Computed values

Crystal; System; Method; Remark; Energy of the +2/+1 transition level relative to the valence-band edge of In0.5Ga0.5As [eV]
regular As-As bond with added NH near the interface of Al2O3 on As-terminated In0.5Ga0.5As(001); 1.2 Å deep in In0.5Ga0.5As, interface 1, top As-terminated In0.5Ga0.5As(001)/Al2O3 interface; TASK; "one site in one model; one charge is only metastable; a lower structure may be missing; the passivant doesn't stay bonded at the defect; includes a wider rearrangement of the stack; the same calculation in HSE06 missed its lab check"; -0.47